tetragonal SrCrO$_{2}$ (P4/mmm), biaxial ε$_{∥}$ = +1%, (100) plane / r2SCAN / mean atomic volume 13.8 A^3/atom
TaNb4P5 (R-3m), at 6 GPa / PBEsol / mean atomic volume 15.3 A^3/atom